{"compound": "beta-gallium(III) oxide", "space_group": "#12", "system": "defect pair of a S atom occupying an O lattice site and a Ga vacancy, on the Ga site with 4 O neighbours at a mean 1.84 Å and the O site with 3 Ga neighbours at a mean 1.87 Å, net spin 0 μB at charge +3 and 1 μB at charge +2", "method": "r2SCAN", "remark": "it has rearranged away from the named sites; the same atoms are lower as another defect; one charge is never the lowest (negative U); the host also self-traps holes; such energies were too low in their lab check", "vertical emission energy if radiative (hole capture at charge +2) [eV]": 0.86}
{"compound": "rearranged form of bare C54-TiSi2(001), after adsorbing 0.6 S per nm²", "system": "removal of one surface atom as Ti(g), 1.57 nm² cell", "method": "r²SCAN+rVV10", "remark": "not checked against measurements; a rebuilt layer, which a real surface needn't reach; an upper bound", "removal energy (at the easiest site found, with any ligands taken from the surface) [eV]": 7.61}
{"compound": "C2H6 adsorbed on the (010) surface of ScSi with mixed Sc/Si termination (lattice parameters c < a < b)", "method": "rev-vdW-DF2", "remark": "this method missed its lab check", "adsorption energy (negative if bound) [eV]": -0.36, "formation energy (against CH4(g) and H2(g)) [eV]": 0.35}
{"compound": "amorphous indium-gallium oxide (1:2 In:Ga)", "system": "O atom (bonded to 1 In and 2 Ga; 3.65 Å from the defect) at an O vacancy (charge +2; the missing O was bonded to 3 Ga; nearest metals Ga at 2.2 Å, Ga at 2.6 Å, Ga at 2.6 Å, Ga at 3.1 Å and Ga at 3.2 Å)", "method": "LAK on r²SCAN geometries", "remark": "such values missed their lab check; a learned potential made the glass; includes a lasting rearrangement of the glass; the sign means little, as η is near 1", "quadrupole coupling C_Q of ¹⁷O [MHz]": -5.41}
{"compound": "amorphous gallium-zinc oxide (1:5 Ga:Zn)", "system": "O atom (bonded to 1 Ga and 2 Zn; 3.24 Å from the defect) at an O vacancy holding one H (charge -1; as H on metal; the missing O was bonded to 4 Zn; nearest metals Zn at 1.6 Å, Zn at 1.7 Å, Zn at 1.7 Å, Zn at 2.2 Å and Zn at 3.5 Å)", "method": "r2SCAN", "remark": "not checked against measurements; a learned potential made the glass; metals trap two of the electrons, and in HSE06 such forms are almost never as stable as charge +1; without the cell's charged background, about 0.2 eV higher per unit of positive charge; with the core hole its sign may differ", "initial-state O 1s binding-energy shift (relative to its element's mean in the defect-free film) [eV]": -0.34, "initial-state O 1s binding-energy shift (relative to the same atom without the defect) [eV]": -0.17}
{"compound": "gas-phase proton-transfer ligand exchange between CuI and (CH3)2NNH2 forming Cu(CH3N(CH3)NH) + HI", "method": "ωB97X-D3(BJ)", "reaction entropy at 298 K and 1 bar [J/(mol K)]": -9.4, "zero-point contribution to the reaction enthalpy [kJ/mol]": -17.4}
{"compound": "clean Cu2O(111)", "system": "surface Cu atom (bonded to O, and to Cl of the adsorbate; 0.7 Å below the adsorbate-free surface's top heavy atom; Cu-O 1.85 Å, Cu-adsorbate Cl 2.10 Å) beside reacted SiCl4 (split into Cl3Si (on Cu and O) and Cl (on Cu)), coverage 0.81 per nm²", "method": "r²SCAN ΔSCF on r²SCAN+rVV10 geometries", "remark": "its lab check passed, but had no case like this; another termination may be more stable; the surface is metastable, as it has a lower form; includes a rearrangement of the slab; its calibration, in a metal, may not carry over; other products may be lower; less sure for a transition metal in a compound", "core-level Cu 2p3/2 binding energy (from the vacuum level of the adsorbate-free surface, calibrated to one measured line) [eV]": 937.70}
{"compound": "bare Cu(111)", "system": "one impact of a neutral 50 eV Ar atom, incident at 55° from the normal, on a line that passes 1.26 Å from Cu at the top and 0.38 Å from Cu at the top, slab at 0 K", "method": "r²SCAN molecular dynamics", "remark": "not checked against measurements; one trajectory, not a mean", "number of the slab's bonds left broken": 0.00}